First-principles data

Compound & Case & Theory & Remark & Segregation energy from a substitutional site in bulk NiAl (negative if bound) (mean per antisite atom) [eV] \\
\hline
nickel incorporated on the aluminum sublattice at the 35.4° asymmetric Σ27 boundary joining the (1 $\bar{4}$ 1) and ($\bar{1}$1 $\bar{4}$ 5) faces of two CsCl-type NiAl grains & lowest arrangement found, 1.92 antisite atoms per nm² & GGA-PBEsol & not checked against measurements & -0.71 \\